{"formula": "EuGe2-type calcium disilicide", "xc": "DFT-PBEsol", "mean density of states in a window of roughly ±0.2 eV centred on EF [states/eV per atom]": 0.199, "average Fermi velocity [10⁵ m/s]": 6.494, "isotropic shear modulus μ (Hill approximation) [GPa]": 33.59, "E_VRH [GPa]": 85.55, "elastic stiffness coefficient c11 [GPa]": 141.1, "elastic stiffness coefficient c12 [GPa]": 59.39}
{"formula": "Ba4ZnO5", "sg": "No. 79", "xc": "DFT-HSE06", "calculated min. direct gap [eV]": 3.784, "hole effective mass mh* harmonically averaged over directions [m0]": 1.420}